Simulation summary

We ran r²SCAN on the Br<sub>6</sub>Fr<sub>2</sub>Nb (110) surface (space group Fm-3m, No. 225) (t<sub>film</sub> = 11.4 Å) and found that its mean NN distance is 2.853 Å, its film thickness (nucleus to nucleus) is 11.36 Å and its separation of the closest pair of atoms is 2.548 Å.